Q: What does r2SCAN give for Ir4Ag3 (I4/mmm)?
A: The formation energy from the elements is 0.22 eV atom⁻¹.

Task: estimate the mBEEF result for orthorhombic Pt<sub>2</sub>B (Pnnm) (remark: doubtful: it includes the strain energy of another functional's geometry).
Answer: formation energy from the elements -0.23 eV atom⁻¹

Task: estimate the MACE-MPA-0 (machine-learned potential) result for rhombohedral CsLuO<sub>2</sub> (R-3m).
Answer: formation energy from the elements -2.80 eV atom⁻¹

Task: estimate the PET-OMat-S (machine-learned potential) result for Co3Ni2 (P4/mmm).
Answer: formation energy from the elements 0.01 eV atom⁻¹

Task: estimate the PBEsol result for rhombohedral Cd<sub>3</sub>Pb<sub>4</sub>S<sub>3</sub>Se<sub>4</sub> (R3m).
Answer: formation energy from the elements -0.51 eV atom⁻¹

Task: estimate the rSCAN result for tetragonal LaNiCuSi<sub>2</sub> (P4/nmm) (remark: doubtful: it includes the strain energy of another functional's geometry).
Answer: formation energy from the elements -0.70 eV atom⁻¹

Task: estimate the mBEEF result for trigonal InGa<sub>2</sub>TeSe<sub>2</sub> (P3m1) (remark: doubtful: it includes the strain energy of another functional's geometry).
Answer: formation energy from the elements -0.50 eV atom⁻¹

Q: What does TM give for rhombohedral Li<sub>3</sub>MoO<sub>3</sub>Br<sub>3</sub> (R3) (remark: doubtful: it includes the strain energy of another functional's geometry)?
A: The formation energy from the elements is -1.65 eV atom⁻¹.

Task: estimate the LDA result for monoclinic CuNbS<sub>3</sub> (P2<sub>1</sub>/m) (remark: doubtful: it includes the strain energy of another functional's geometry).
Answer: formation energy from the elements -0.82 eV atom⁻¹

Q: What does MACE-MPA-0 (machine-learned potential) give for Sn2GeSiO8 (I-4)?
A: The formation energy from the elements is -1.94 eV atom⁻¹.

Task: estimate the HSE06 result for orthorhombic Li<sub>3</sub>AgI<sub>4</sub> (Amm2).
Answer: formation energy from the elements -1.19 eV atom⁻¹

Q: What does PET-OMat-S (machine-learned potential) give for LaCrB4 (Cmmm)?
A: The formation energy from the elements is -0.46 eV atom⁻¹.

Task: estimate the LDA result for tetragonal Rh<sub>3</sub>Ga (I4/mmm) (remark: doubtful: it includes the strain energy of another functional's geometry).
Answer: formation energy from the elements -0.32 eV atom⁻¹

Q: What does PET-OMAD-S (machine-learned potential) give for triclinic B<sub>2</sub>Al<sub>3</sub>InN<sub>6</sub> (P1)?
A: The formation energy from the elements is -0.95 eV atom⁻¹.

Task: estimate the GAM result for trigonal V<sub>3</sub>Se<sub>4</sub>Te<sub>2</sub> (P3m1) (FM state) (remark: doubtful: it includes the strain energy of another functional's geometry).
Answer: formation energy from the elements -0.17 eV atom⁻¹

Task: estimate the PBEsol+D3 result for Hg8SeTe7 (Fmm2) (remark: doubtful: it includes the strain energy of another functional's geometry).
Answer: formation energy from the elements -0.09 eV atom⁻¹

Q: What does rVV10 give for triclinic C<sub>14</sub>H<sub>14</sub>I<sub>2</sub>N<sub>2</sub>OZn (P-1)?
A: The formation energy from the elements is -0.22 eV atom⁻¹.

Q: What does HSE06 give for Ag4Zn2SiGeSe4Te4 (C2)?
A: The formation energy from the elements is -0.37 eV atom⁻¹.

Task: estimate the LDA result for monoclinic C<sub>7</sub>H<sub>5</sub>BrO<sub>2</sub> (P2<sub>1</sub>) (remark: doubtful: it includes the strain energy of another functional's geometry).
Answer: formation energy from the elements -0.27 eV atom⁻¹

Task: estimate the r2SCAN result for cubic HfFeZn<sub>4</sub> (F-43m).
Answer: formation energy from the elements -0.03 eV atom⁻¹

Task: estimate the MACE-MPA-0+D3(BJ) (machine-learned potential) result for orthorhombic Ba<sub>3</sub>SiS (Imma).
Answer: formation energy from the elements -0.93 eV atom⁻¹

Q: What does HSE06 give for tetragonal Rh<sub>3</sub>IrAl<sub>4</sub> (P4/mmm)?
A: The formation energy from the elements is -1.31 eV atom⁻¹.

Q: What does optPBE-vdW give for rhombohedral Cd<sub>2</sub>Zn<sub>3</sub>STe<sub>4</sub> (R3m) (remark: doubtful: it includes the strain energy of another functional's geometry)?
A: The formation energy from the elements is -0.46 eV atom⁻¹.

Q: What does PBEsol+D3 give for RbK4CuBi2 (R-3m)?
A: The formation energy from the elements is -0.31 eV atom⁻¹.

Q: What does SevenNet-l3i5 (machine-learned potential) give for trigonal Rb<sub>2</sub>CuCrI<sub>6</sub> (P-3m1)?
A: The formation energy from the elements is -0.88 eV atom⁻¹.

Task: estimate the PBEsol result for Sn3GeSe4 (R3m).
Answer: formation energy from the elements -0.38 eV atom⁻¹

Task: estimate the r2SCAN result for PdSiS (Pca21).
Answer: formation energy from the elements -0.58 eV atom⁻¹

Task: estimate the r2SCAN+rVV10 result for trigonal NbSn<sub>4</sub>S<sub>8</sub>Se<sub>2</sub> (P3m1).
Answer: formation energy from the elements -0.65 eV atom⁻¹

Q: What does PBEsol give for Mo4Au3O12 (Im-3)?
A: The formation energy from the elements is -1.34 eV atom⁻¹.

Task: estimate the PET-MAD-S 1.6 (machine-learned potential) result for tetragonal BaSrAu<sub>2</sub>S<sub>2</sub>F<sub>2</sub> (P4mm).
Answer: formation energy from the elements -2.13 eV atom⁻¹

Q: What does PBEsol give for tetragonal Cs<sub>2</sub>TaOI<sub>5</sub> (I4mm)?
A: The formation energy from the elements is -1.45 eV atom⁻¹.

Q: What does PET-OMat-S (machine-learned potential) give for orthorhombic Ni<sub>6</sub>Cu<sub>2</sub>Zn (Fmmm)?
A: The formation energy from the elements is -0.04 eV atom⁻¹.